Calculated properties

PBEsol on rescaled r2SCAN geometries run on CoSi2 in Fm-3m, no. 225, unsupported 1.13-nm-thick nanosheet with (110) faces, made, slab of 6 atomic layers, ordered O adlayer (5 atoms/nm²) on the top surface, 300 K, transport along [001] (remark: not checked against measurements) finished: G_ball/W = 6.54 G₀/nm, ballistic conductance per unit cross-sectional area = 0.449 ×10¹⁵ S/m², ballistic conductance per unit area relative to bulk = 0.558, conductivity normalised by its bulk value at the same constant τ = 0.267, ballistic conductance normalized to the clean-film value in the same crystallographic direction = 1.17
PBEsol + non-self-consistent spin-orbit coupling on rescaled r2SCAN geometries run on MoP in P-6m2, free-standing 0.84 nm thick (10-10) film, 6 atomic layers, unlike faces with the top one P-terminated, with 9.7 F atoms/nm² adsorbed in an ordered layer on the top face, 300 K, current along [1-210] (remark: not checked against measurements) finished: G_ball/W = 7.66 G₀/nm, ballistic conductance per unit cross-sectional area = 0.711 ×10¹⁵ S/m², ballistic conductance per unit area relative to bulk = 1.13, conductivity normalised by its bulk value at the same constant τ = 0.709, ballistic conductance normalized to the clean-film value in the same crystallographic direction = 0.971
r2SCAN run on NbAs in I41md, no. 109, unsupported 0.59-nm-thick nanosheet with (001) faces, made, asymmetric slab of 4 atomic layers, ordered F adlayer (8.3 atoms/nm²) on the Nb-terminated top surface, 300 K, transport along the lower-conductivity in-plane <100> direction (remark: not checked against measurements; magnetic here, unlike the bulk, perhaps spuriously; functionals differ widely on its moments) finished: ballistic electrical conductance per unit width with a rigid -0.2 eV shift of the Fermi level = 2.95 G₀/nm, ballistic electrical conductance per unit width with a rigid -0.1 eV shift of the Fermi level = 2.52 G₀/nm, ballistic electrical conductance per unit width with a rigid +0.1 eV shift of the Fermi level = 1.80 G₀/nm, ballistic electrical conductance per unit width with a rigid +0.2 eV shift of the Fermi level = 1.89 G₀/nm
RPBE on rescaled r2SCAN geometries run on Mo in Im-3m, free-standing 0.63 nm thick (100) film, 4 atomic layers, 300 K, current along [001] (remark: not checked against measurements; functionals differ widely on its moments) finished: G_ball/W = 11.0 G₀/nm, ballistic conductance per unit cross-sectional area = 1.34 ×10¹⁵ S/m², ballistic conductance per unit area relative to bulk = 1.08, conductivity normalised by its bulk value at the same constant τ = 0.524
RPBE on rescaled r2SCAN geometries run on CoSi in P213, no. 198, unsupported 0.44-nm-thick nanosheet with (100) faces, made, at 300 K, transport along the less conducting in-plane <100> axis, 8 atomic layers thick, two Co/Si surfaces each cut 1.32 Å above the adjacent Co/Si layer (remark: not checked against measurements; functionals differ widely on its moments) finished: G_ball/W = 3.01 G₀/nm, ballistic conductance per unit cross-sectional area = 0.523 ×10¹⁵ S/m², ballistic conductance per unit area relative to bulk = 6.94, conductivity normalised by its bulk value at the same constant τ = 7.39, majority-spin ballistic conductance fraction G_maj/(G_maj + G_min) = 47 %
PBEsol + non-self-consistent spin-orbit coupling on rescaled r2SCAN geometries run on NbSi2 in P6222, no. 180, unsupported 0.37-nm-thick nanosheet with (10-10) faces, made, 5 atomic planes, both surfaces truncated at the Si plane 0.66 Å above the next Si plane, current in the [0001] direction at 300 K (remark: not checked against measurements) finished: ballistic electrical conductance per unit width with a rigid -0.2 eV shift of the Fermi level = 2.15 G₀/nm, ballistic electrical conductance per unit width with a rigid -0.1 eV shift of the Fermi level = 1.88 G₀/nm, ballistic electrical conductance per unit width with a rigid +0.1 eV shift of the Fermi level = 2.07 G₀/nm, ballistic electrical conductance per unit width with a rigid +0.2 eV shift of the Fermi level = 2.97 G₀/nm
r2SCAN run on Mo2N in I41/amd, no. 141, unsupported 0.64-nm-thick nanosheet with (100) faces, made, 3 atomic layers thick, [001] transport direction, T = 300 K (remark: not checked against measurements) finished: G_ball/W = 4.63 G₀/nm, ballistic conductance per unit cross-sectional area = 0.562 ×10¹⁵ S/m², ballistic conductance per unit area relative to bulk = 0.659, conductivity normalised by its bulk value at the same constant τ = 0.451
PBEsol on rescaled r2SCAN geometries run on Al in Fm-3m, no. 225, unsupported 0.69-nm-thick nanosheet with (111) faces, made, slab of 3 atomic layers, ordered O adlayer (7.3 atoms/nm²) on the top surface, 300 K, transport along [10-1] (remark: not checked against measurements) finished: ballistic electrical conductance per unit width with a rigid -0.2 eV shift of the Fermi level = 6.29 G₀/nm, ballistic electrical conductance per unit width with a rigid -0.1 eV shift of the Fermi level = 6.17 G₀/nm, ballistic electrical conductance per unit width with a rigid +0.1 eV shift of the Fermi level = 5.44 G₀/nm, ballistic electrical conductance per unit width with a rigid +0.2 eV shift of the Fermi level = 4.96 G₀/nm
PBEsol on rescaled r2SCAN geometries run on Ta in Im-3m, no. 229, unsupported 0.48-nm-thick nanosheet with (111) faces, made, 5 atomic layers thick, [10-1] transport direction, T = 300 K (remark: not checked against measurements; functionals differ widely on its moments) finished: ballistic electrical conductance per unit width with a rigid -0.2 eV shift of the Fermi level = 4.47 G₀/nm, ballistic electrical conductance per unit width with a rigid -0.1 eV shift of the Fermi level = 4.18 G₀/nm, ballistic electrical conductance per unit width with a rigid +0.1 eV shift of the Fermi level = 5.15 G₀/nm, ballistic electrical conductance per unit width with a rigid +0.2 eV shift of the Fermi level = 4.94 G₀/nm
PBEsol on rescaled r2SCAN geometries run on MoSi2 in I4/mmm, no. 139, unsupported 1.17-nm-thick nanosheet with (001) faces, made, 9 atomic planes, both sides ending in Si 1.29 Å above the adjacent Mo plane as cut, ordered Cl overlayer adsorbed on the upper side at 9.7 atoms nm⁻², current in the [110] direction at 300 K (remark: not checked against measurements; the adsorbed atoms are so close that they probably repel and overlap) finished: G_ball/W = 5.95 G₀/nm, ballistic conductance per unit cross-sectional area = 0.394 ×10¹⁵ S/m², ballistic conductance per unit area relative to bulk = 3.24, conductivity normalised by its bulk value at the same constant τ = 2.22, ballistic conductance normalized to the clean-film value in the same crystallographic direction = 1.52
PBEsol on rescaled r2SCAN geometries run on NiSi in Pnma, no. 62, unsupported 1.84-nm-thick nanosheet with (010) faces, made, slab of 11 atomic layers, ordered H adlayer (3.5 atoms/nm²) on the top surface, 300 K, transport along [100] (remark: not checked against measurements) finished: G_ball/W = 12.0 G₀/nm, ballistic conductance per unit cross-sectional area = 0.506 ×10¹⁵ S/m², ballistic conductance per unit area relative to bulk = 0.773, conductivity normalised by its bulk value at the same constant τ = 0.572, ballistic conductance normalized to the clean-film value in the same crystallographic direction = 0.823
PBEsol on rescaled r2SCAN geometries run on Al3Ti in I4/mmm, free-standing 0.64 nm thick (001) film, D022 structure, 3 atomic layers, both faces Al-terminated, 300 K, current along [110] (remark: not checked against measurements) finished: ballistic electrical conductance per unit width with a rigid -0.2 eV shift of the Fermi level = 3.13 G₀/nm, ballistic electrical conductance per unit width with a rigid -0.1 eV shift of the Fermi level = 3.79 G₀/nm, ballistic electrical conductance per unit width with a rigid +0.1 eV shift of the Fermi level = 6.18 G₀/nm, ballistic electrical conductance per unit width with a rigid +0.2 eV shift of the Fermi level = 6.06 G₀/nm
r2SCAN run on RuAl in Pm-3m, no. 221, unsupported 1.05-nm-thick nanosheet with (110) faces, made, slab of 5 atomic layers, ordered N adlayer (7.9 atoms/nm²) on the top surface, 300 K, transport along [1-10] (remark: not checked against measurements; magnetic here, unlike the bulk, perhaps spuriously; functionals differ widely on its moments) finished: ballistic electrical conductance per unit width with a rigid -0.2 eV shift of the Fermi level = 9.49 G₀/nm, ballistic electrical conductance per unit width with a rigid -0.1 eV shift of the Fermi level = 8.82 G₀/nm, ballistic electrical conductance per unit width with a rigid +0.1 eV shift of the Fermi level = 6.02 G₀/nm, ballistic electrical conductance per unit width with a rigid +0.2 eV shift of the Fermi level = 5.05 G₀/nm
PBEsol + non-self-consistent spin-orbit coupling on rescaled r2SCAN geometries run on WC in P-6m2, free-standing 0.43 nm thick (0001) film, 3 atomic layers, both faces W-terminated, 300 K, current along [11-20] (remark: not checked against measurements) finished: G_ball/W = 3.84 G₀/nm, ballistic conductance per unit cross-sectional area = 0.701 ×10¹⁵ S/m², ballistic conductance per unit area relative to bulk = 2.35, conductivity normalised by its bulk value at the same constant τ = 2.43
PBEsol on rescaled r2SCAN geometries run on Ru in P63/mmc, free-standing 0.7 nm thick (10-10) film, 6 atomic layers, both faces Ru-terminated and cut 0.78 Å above the next layer, with 8.7 F atoms/nm² adsorbed in an ordered layer on the top face, 300 K, current along [0001] (remark: not checked against measurements; functionals differ widely on its moments) finished: ballistic electrical conductance per unit width with a rigid -0.2 eV shift of the Fermi level = 8.87 G₀/nm, ballistic electrical conductance per unit width with a rigid -0.1 eV shift of the Fermi level = 8.79 G₀/nm, ballistic electrical conductance per unit width with a rigid +0.1 eV shift of the Fermi level = 8.36 G₀/nm, ballistic electrical conductance per unit width with a rigid +0.2 eV shift of the Fermi level = 7.51 G₀/nm
PBEsol on rescaled r2SCAN geometries run on W in Im-3m, no. 229, unsupported 0.9-nm-thick nanosheet with (110) faces, made, 4 atomic layers thick, [001] transport direction, T = 300 K (remark: not checked against measurements) finished: G_ball/W = 16.6 G₀/nm, ballistic conductance per unit cross-sectional area = 1.44 ×10¹⁵ S/m², ballistic conductance per unit area relative to bulk = 1.46, conductivity normalised by its bulk value at the same constant τ = 1.27
RPBE on rescaled r2SCAN geometries run on Al3Sc in Pm-3m, no. 221, unsupported 0.24-nm-thick nanosheet with (111) faces, made, 1-atomic-layer slab, [10-1] transport direction, 300 K (remark: not checked against measurements) finished: ballistic electrical conductance per unit width with a rigid -0.2 eV shift of the Fermi level = 3.80 G₀/nm, ballistic electrical conductance per unit width with a rigid -0.1 eV shift of the Fermi level = 3.17 G₀/nm, ballistic electrical conductance per unit width with a rigid +0.1 eV shift of the Fermi level = 1.67 G₀/nm, ballistic electrical conductance per unit width with a rigid +0.2 eV shift of the Fermi level = 1.64 G₀/nm
r2SCAN run on Rh in Fm-3m, free-standing 1.1 nm thick (111) film, 5 atomic layers, with 8 H atoms/nm² adsorbed in an ordered layer on the top face, 300 K, current along [10-1] (remark: not checked against measurements; magnetic here, unlike the bulk, perhaps spuriously; functionals differ widely on its moments) finished: ballistic electrical conductance per unit width with a rigid -0.2 eV shift of the Fermi level = 24.3 G₀/nm, ballistic electrical conductance per unit width with a rigid -0.1 eV shift of the Fermi level = 23.7 G₀/nm, ballistic electrical conductance per unit width with a rigid +0.1 eV shift of the Fermi level = 23.2 G₀/nm, ballistic electrical conductance per unit width with a rigid +0.2 eV shift of the Fermi level = 22.7 G₀/nm
RPBE on rescaled r2SCAN geometries run on Ir in Fm-3m, free-standing 2.32 nm thick (110) film, 17 atomic layers, 300 K, current along [001] (remark: not checked against measurements) finished: ballistic electrical conductance per unit width with a rigid -0.2 eV shift of the Fermi level = 34.3 G₀/nm, ballistic electrical conductance per unit width with a rigid -0.1 eV shift of the Fermi level = 36.3 G₀/nm, ballistic electrical conductance per unit width with a rigid +0.1 eV shift of the Fermi level = 39.5 G₀/nm, ballistic electrical conductance per unit width with a rigid +0.2 eV shift of the Fermi level = 41.0 G₀/nm
r2SCAN run on NiAl in Pm-3m, no. 221, unsupported 1.29-nm-thick nanosheet with (100) faces, made, 9-atomic-layer slab, Al termination on both surfaces, ordered Cl overlayer adsorbed on the upper one at a coverage of 6.1 atoms/nm², 300 K, current ∥ [011] (remark: not checked against measurements) finished: G_ball/W = 14.9 G₀/nm, ballistic conductance per unit cross-sectional area = 0.899 ×10¹⁵ S/m², ballistic conductance per unit area relative to bulk = 0.874, conductivity normalised by its bulk value at the same constant τ = 0.758, ballistic conductance normalized to the clean-film value in the same crystallographic direction = 0.950
r2SCAN run on Au in Fm-3m, no. 225, unsupported 1.86-nm-thick nanosheet with (100) faces, made, 9 atomic layers thick, [001] transport direction, T = 300 K (remark: not checked against measurements) finished: G_ball/W = 19.5 G₀/nm, ballistic conductance per unit cross-sectional area = 0.812 ×10¹⁵ S/m², ballistic conductance per unit area relative to bulk = 0.936, conductivity normalised by its bulk value at the same constant τ = 0.893
PBEsol on rescaled r2SCAN geometries run on Ag in Fm-3m, free-standing 0.73 nm thick (110) film, 5 atomic layers, 300 K, current along [1-10] (remark: not checked against measurements) finished: ballistic electrical conductance per unit width with a rigid -0.2 eV shift of the Fermi level = 8.78 G₀/nm, ballistic electrical conductance per unit width with a rigid -0.1 eV shift of the Fermi level = 8.93 G₀/nm, ballistic electrical conductance per unit width with a rigid +0.1 eV shift of the Fermi level = 9.14 G₀/nm, ballistic electrical conductance per unit width with a rigid +0.2 eV shift of the Fermi level = 9.08 G₀/nm
RPBE on rescaled r2SCAN geometries run on Cu in Fm-3m, no. 225, unsupported 0.51-nm-thick nanosheet with (110) faces, made, 4 atomic layers thick, [001] transport direction, T = 300 K (remark: not checked against measurements) finished: ballistic electrical conductance per unit width with a rigid -0.2 eV shift of the Fermi level = 6.75 G₀/nm, ballistic electrical conductance per unit width with a rigid -0.1 eV shift of the Fermi level = 7.03 G₀/nm, ballistic electrical conductance per unit width with a rigid +0.1 eV shift of the Fermi level = 7.51 G₀/nm, ballistic electrical conductance per unit width with a rigid +0.2 eV shift of the Fermi level = 7.72 G₀/nm
PBEsol on rescaled r2SCAN geometries run on PtAl in P213, no. 198, unsupported 0.56-nm-thick nanosheet with (111) faces, made, [10-1] transport at 300 K, 8 atomic planes, top and bottom surfaces differ, upper one terminated by Pt and cut 0.87 Å above the nearest underlying Al plane (remark: not checked against measurements) finished: ballistic electrical conductance per unit width with a rigid -0.2 eV shift of the Fermi level = 3.44 G₀/nm, ballistic electrical conductance per unit width with a rigid -0.1 eV shift of the Fermi level = 3.74 G₀/nm, ballistic electrical conductance per unit width with a rigid +0.1 eV shift of the Fermi level = 2.43 G₀/nm, ballistic electrical conductance per unit width with a rigid +0.2 eV shift of the Fermi level = 2.54 G₀/nm